Calculated properties

tetragonal CuAl3Sb2Te2 (#115) / TASK / calculated band gap 1.75 eV